zinc-blende GaAs, vacancy–silicon defect pair (V_As–Si_As), charge +2, atom: As with 4 Ga at 2.39 to 2.50 Å, 4.0 Å from the defect
functional: HSE06 ΔSCF on r²SCAN geometries
remark: such values missed their lab check; one k-point can split like atoms by about 0.3 eV
core-level As 3d binding-energy shift (relative to the perfect crystal): 0.63 eV

CuAu-I ordered GaInAs2, indium on the arsenic site (In_As), In and Ga in alternate (001) planes (the real alloy is mostly random), charge 0, atom: As with 2 Ga at 2.51 Å and 2 In at 2.69 to 2.74 Å, 3.9 Å from the defect
functional: r²SCAN ΔSCF
remark: such values missed their lab check; one k-point can split like atoms by about 0.3 eV
core-level As 3d binding-energy shift (relative to the perfect crystal): 0.12 eV
initial-state part of the As 3d shift (relative to the perfect crystal): 0.27 eV
final-state (screening) part of the As 3d shift (relative to the perfect crystal): -0.15 eV

diamond cubic Si, carbon–arsenic defect pair (C_i–As_Si), charge +1, atom: As with 4 Si at 2.39 to 2.42 Å, part of the defect
functional: r²SCAN ΔSCF
remark: such values missed their lab check; one k-point can split like atoms by about 0.3 eV
core-level As 3d binding-energy shift (relative to As on Si's site at charge +1): -0.27 eV
initial-state part of the As 3d shift (relative to As on Si's site at charge +1): -0.26 eV
final-state (screening) part of the As 3d shift (relative to As on Si's site at charge +1): -0.01 eV

α-quartz SiO2, oxygen–arsenic defect pair (O_i–As_Si), charge +1, atom: As with 4 O at 1.67 to 1.73 Å, part of the defect
functional: r²SCAN ΔSCF
remark: such values missed their lab check
core-level As 3d binding-energy shift (relative to As on Si's site at charge +1): -0.12 eV
initial-state part of the As 3d shift (relative to As on Si's site at charge +1): -0.07 eV
final-state (screening) part of the As 3d shift (relative to As on Si's site at charge +1): -0.05 eV

As-terminated In0.5Ga0.5As(001)/Al2O3 heterostructure, As atom (bonded to 2 Ga at 2.40 to 2.50 Å and 2 In at 2.64 to 2.72 Å; 3.2 Å from the defect's centre; 4.0 Å into the In0.5Ga0.5As from the interface) at O on As's site with added H (charge +2; 3.0 Å into the In0.5Ga0.5As from the interface) in a stack
functional: r²SCAN ΔSCF on HSE06 geometries
remark: atoms' shifts narrowly missed their lab check; one small model of the interface; the alloy is an ordered stand-in
core-level As 3d binding-energy shift (relative to the mean line inside the In0.5Ga0.5As without the defect): 0.53 eV

cubic AlAs, arsenic vacancy (V_As), charge -1, atom: As with 4 Al at 2.44 to 2.48 Å, 4.0 Å from the defect
functional: HSE06 ΔSCF on r²SCAN geometries
remark: such values missed their lab check
core-level As 3d binding-energy shift (relative to the perfect crystal): -0.44 eV

diamond (C), arsenic-vacancy complex (V_C–As_C), charge -1, atom: As with 6 C at 1.99 Å, part of the defect
functional: r²SCAN ΔSCF
remark: such values missed their lab check
core-level As 3d binding-energy shift (relative to As on C's site at charge +1): -3.18 eV
initial-state part of the As 3d shift (relative to As on C's site at charge +1): -2.79 eV
final-state (screening) part of the As 3d shift (relative to As on C's site at charge +1): -0.39 eV